Simulation summary

The (001) facet of barium zinc germanide Ba3Zn2Ge4 in C2/m, #12 (8.9 Å film) was studied in HSE06, where its WF equals 3.4 eV. BaPtAuBiSb(010) in P21/m, #11 (9.6 Å film) was studied in r2SCAN+D3(BJ)+SOC, where its WF equals 3.7 eV. Within SevenNet-l3i5 (machine-learned potential), Al substituting for Mg (14-fold site) in BaMg6Sn2 in P4/mmm (1 in 24) is found to have an energy of substitution of 0.0 eV. Neutral Nb on the Al site (NbAl) in Nb-Mo-Al compound NbMo11Al4 in I-42m, #121 (32-atom cell) was studied in HSE12s, where its mean density of states in a window of roughly ±0.4 eV centred on E_F equals 0.377 states/eV per atom. The (10-10) facet of yttrium manganese arsenide Y6MnAs2 in P-62m, #189 (20.2 Å film) was studied in r2SCAN, where its mean density of states in a window of roughly ±0.2 eV centred on E_F equals 0.478 states/eV per atom, its near-E_F spin polarization equals 16.68 % and its largest local magnetic moment (spin contribution) equals 3.856 μB. The (11-20) facet of Sr-Mg-Pt compound SrMg2Pt in R3m, #160 (13.8 Å film) was studied in PBEsol (remark: doubtful), where its mean density of states in a window of roughly ±0.2 eV centred on E_F equals 0.546 states/eV per atom. BeMg2TeSeS in Cm, #8 was studied in HSE06, where its mean nearest-neighbour (NN) distance of tellurium for a coordination number of 4 equals 2.600 Å and its mean nearest-neighbour (NN) distance of sulfur for a coordination number of 4 equals 2.403 Å. CaF2-type NiSi2(311) (9.8 Å film) was studied in HSE06, where its mean density of states in a window of roughly ±0.2 eV centred on E_F equals 0.215 states/eV per atom. A Mn-for-Ti substitution (MnTi) (site 1 of 2) in Ti3Pt2PdZn2Al in Amm2, #38 (11.1% Mn) was studied in HSE06 (remark: doubtful: the cells may be in different spin or electronic states, so their differences needn't come from the stated change), where its mean density of states in a window of roughly ±0.4 eV centred on E_F equals 0.341 states/eV per atom. Within LDA, the (0001) facet of Pd-In compound Pd3In in P63/mmc, #194 (11.3 Å film) (remark: doubtful) is found to have a WF of 5.1 eV. Within r2SCAN, a Cu-for-Au substitution (CuAu) in Ba-Au-Sn compound BaAu2Sn in P63/mmc, #194 (25% Cu) is found to have a mean density of states in a window of roughly ±0.4 eV centred on E_F of 0.394 states/eV per atom. A neutral Mo monovacancy (VMo) (site 3 of 3) in Ti-Mo compound TiMo7 in R-3m, #166 (32-atom cell) was studied in HSEsol, where its mean density of states in a window of roughly ±0.4 eV centred on E_F equals 0.527 states/eV per atom. Within r2SCAN, Hf substituting for Ti in TiTaCr4 in F-43m (1 in 4) is found to have a mean density of states in a window of roughly ±0.4 eV centred on E_F of 0.657 states/eV per atom. ordered ZnS0.8Se0.2(100) in I-4m2, #119 (7.7 Å film) was studied in Stillinger-Weber (force field), where its surface energy per unit area equals 1.1 J m⁻². A vanadium-for-Al substitution (site 2 of 2) in D022 TiAl3 (1 in 27) was studied in r2SCAN, where its energy of substitution equals 1.2 eV. the Ag-Al compound Ag2Al in P4/nmm, #129 was studied in r2SCAN+SOC, where its atomic volume equals 17 A^3/atom. Within r2SCAN, CuMoO4-III in P-1 (remark: not the ground state) is found to have a largest local magnetic moment (spin contribution) of 0.686 μB. Within PBEsol, ordered Cd0.4Zn0.6S0.8Se0.2 in I-4m2, #119 is found to have a m_e* of 0.13 m_0. A sheet of Pt3TaTeSe7 was studied in MS-B86bl (remark: doubtful), where its WF equals 4.5 eV. An Au-for-Pd substitution (AuPd) (site 3 of 3) in lanthanum palladium gallium arsenide La2Pd4GaAs3 in C222, #21 (1 in 12) was studied in optB88-vdW, where its mean density of states in a window of roughly ±0.4 eV centred on E_F equals 0.469 states/eV per atom. CoRuPt2Ni6Al6 in Imm2, #44 was studied in PBEsol, where its atomic volume equals 12 A^3/atom. Within r2SCAN+rVV10, a Fe-for-Co substitution (FeCo) (6-fold site) in Sc-Co-In compound Sc3Co2In4 in P-6, #174 (1 in 6) is found to have a mean density of states in a window of roughly ±0.4 eV centred on E_F of 0.558 states/eV per atom, a near-E_F spin polarization of -26.65 %, a total magnetic moment per cell of 4.091 μB and a largest local magnetic moment (spin contribution) of 2.644 μB. A neutral O monovacancy (VO) (site 2 of 3) in barium iridium oxide Ba2Ir3O8 in C2/m, #12 (26-atom cell, from the pure elements) was studied in HSE06 (remark: doubtful: it includes the strain energy of another functional's geometry), where its formation energy equals 3.1 eV. A vanadium-for-Ti substitution in titanium zinc nitride Ti2ZnN in P63/mmc, #194 (1 in 16) was studied in BEEF-vdW, where its mean density of states in a window of roughly ±0.4 eV centred on E_F equals 0.570 states/eV per atom. Within MS-B86bl, the Mg-Au-Sn compound Mg2AuSn in P4/mmm, #123 (remark: doubtful: it includes the strain energy of another functional's geometry) is found to have a formation energy from the elements of -0.4 eV/atom. Neutral La on the In site (LaIn) (11-fold site) in La-Ru-In compound LaRuIn5 in P4/mmm, #123 (28-atom cell, from the pure elements) was studied in optB88-vdW (remark: doubtful: it includes the strain energy of another functional's geometry), where its formation energy equals 0.2 eV. Within r2SCAN+D3(BJ), a neutral Te self-interstitial (Te_i) in ordered Hf0.5Zr0.5TaTe4 in P-3m1, #164 (36-atom cell) is found to have a maximum displacement of a host atom from its unrelaxed position of 0.963 Å. the vanadium tin selenide V2Sn3Se10 in C2/m, #12 was studied in r2SCAN+D3(BJ), where its atomic volume equals 24 A^3/atom. Within PBEsol+SOC, an Y-for-Sr substitution (YSr) in strontium palladium silicide SrPd4Si in Pmma, #51 (1 in 4) is found to have an energy of substitution of -1.0 eV. Within TASK, a Hf-for-vanadium substitution (Hf_V) in scandium vanadium oxide ScVO4 in Cmcm, #63 (1 in 6) is found to have a total magnetic moment per cell of 1 μB and a largest local magnetic moment (spin contribution) of 0.305 μB. The (11-20) surface of LiBaInCl6 in P312 (6.6 Å film) was studied in PBEsol, where its CBM depth below vacuum equals 4.1 eV. Within MACE-MPA-0 (machine-learned potential), Ru2ZnO6 in P42/mnm is found to have a bulk elastic modulus of 181 GPa.